Calculated properties

Task: estimate the r2SCAN+rVV10 result for a wurtzite-type Al₀.₇₅Y₀.₂₅N(0001) capacitor with C-terminated TaC(111) electrodes at zero bias (t = 8 cation layers, cation-ordered alloy (minority species in zigzag chains), TaC (B1) strained to lattice-match the film, abrupt monodomain model, P directed toward this interface) (remark: not checked against measurements; the electrode is strained by up to 6.2%).
Answer: number of contacts from film Y to electrode Ta, normalized by interface area 8.1 per nm², smallest interatomic separation between film-side Y and electrode-side Ta 3.57 Å and mean contact distance between the film's yttrium and the electrode's tantalum atoms 3.66 Å